{"compound": "elementary step Ta(CH3OH)(CH3O)3N(ad) → Ta(CH3O)3N(ad) + CH3OH(ad) on ε-TaN(10-11) terminated by N atoms", "method": "harmonic transition-state theory on rev-vdW-DF2", "remark": "this method missed its lab check on barriers", "log₁₀ of the forward rate constant kf (s⁻¹) at 200 °C": 11.6, "log₁₀ of the forward rate constant kf (s⁻¹) at 300 °C": 12.1, "log₁₀ of the forward rate constant kf (s⁻¹) at 400 °C": 12.5, "300 °C reverse rate constant per site at unit coverages, log10(k/s⁻¹)": 3.8}
{"compound": "hydroxylated α-cristobalite SiO2(101) (single silanols, 4.9 OH/nm²)", "system": "band of the Hf-Cl stretch of Cl bonded to Hf (mixed with the motion of the slab's own bonds; 3 modes per cell) at the reacting site after the step Al-O-H* + HfCl4 → Al-O-HfCl3* + HCl (earlier: AlMe3 monomer binds at O-H and loses Me as CH4, then H2O replaces the grafted group's Me with OH, releasing CH4 (twice)), 1.6 nm² cell", "method": "r2SCAN+rVV10", "remark": "such values missed their lab check in r2SCAN+rVV10; the product may have lower forms; less sure, as it couples to atoms that were held", "intensity-weighted mean harmonic frequency [cm^-1]": 362, "harmonic freq. (deuterated, H → D) [cm^-1]": 365}
{"compound": "Cu2O", "space_group": "Pn-3m", "system": "Zn on Cu's site next to interstitial H, charge 0, atom: Cu with 2 O at 1.88 to 1.90 Å and 1 H at 1.94 Å, 1.9 Å from the defect", "method": "PBEsol ΔSCF on r2SCAN geometries", "remark": "such values missed their lab check, which had only other elements", "ΔBE(Cu 2p) vs. defect-free bulk [eV]": -0.33}
{"compound": "MgO", "space_group": "Fm-3m", "system": "Ga on Mg's site next to Sc on Mg's site, charge -1, spin 1/2, about C2v symmetry, nucleus: Mg with 6 O at 2.09 to 2.16 Å, 2.88 Å from the atom with the most spin, mean of 4 alike", "method": "DD-PBE0 on HSE06 geometries", "²⁵Mg NQCC [MHz]": 2.67, "site spin magnetisation (Voronoi-cell integration) [electrons]": 0.021}